crystal; system; functional; remark; ΔE_B(Zn 2p3/2) relative to the substrate line [eV]; initial-state term of ΔE_B(Zn 2p3/2) relative to the substrate line [eV]
(0001)-oriented wurtzite-phase ZnO, surface-hydroxylated to 5.6 bridging OH groups/nm²; "surface Zn atom (bonded to 4 O, and to I of the adsorbate; 1.1 Å below the adsorbate-free surface's top heavy atom) beside the adsorbed product of the step O-H* + SnI4 → O-SnI3* + HI, adsorbed at a surface density of 0.92 × 10¹⁴ per cm²"; r²SCAN ΔSCF on r²SCAN+rVV10 geometries; "its lab check passed, but had no case like this; the slab has an unscreened polarization field; the slab's own field lowers the top's lines by roughly 0.2 eV against the substrate's; the product may have lower forms"; 0.41; 0.36